Computed values

According to DFT (r2SCAN), Mn2B (Fddd) (+3% biaxial strain in the (100) plane) has a maximum first-shell bond length around boron of 2.197 Å and a lattice strain Δd/d0 of the (100) planes of -1.762 %.
According to vdW-DF, vanadium dioxide(R) (uniaxial strain ∥ [110]: +3%) has a net magnetic moment μ of 0.33 Bohr magnetons per atom.
At the PET-OMat-S (machine-learned potential) level, MnPt₂Ni₄ (C2/m) shows a Hill-averaged shear modulus GH of 87.01 GPa, a modulus of elasticity (Hill average) of 228.2 GPa, a Poisson's ratio νH in the Hill approximation of 0.311, a polycrystalline longitudinal sound velocity of 4.916 km/s, a polycrystalline transverse sound velocity of 2.574 km/s and a Debye temperature ΘD from the average sound velocity of 371.5 K.
According to rVV10, ScRh₂Ga₄ (R-3m) (remark: doubtful: it includes the strain energy of another functional's geometry) has an E_f of -0.57 eV atom⁻¹.